Computed values

When Mo on Si's site at the C core of the basal 90° Shockley partial in SiC (P63mc) (4H polytype, Burgers vector 1/3⟨1-100⟩, line along ⟨11-20⟩, glide plane (0001), core structure: glide set, with the single-period reconstruction, one defect per 12.3 Å of line) is calculated with HSE06 on r2SCAN geometries (remark: the same calculation in r2SCAN missed its lab check in Si; the clean core has a lower form, which was corrected for), the E<sub>b</sub> to the dislocation (q = 0, E<sub>b</sub> > 0 attractive) is 1.85 eV, the E<sub>b</sub> to the dislocation (q = +2, E<sub>b</sub> > 0 attractive) is 1.61 eV and the E<sub>b</sub> to the dislocation (q = +1, E<sub>b</sub> > 0 attractive) is 1.44 eV.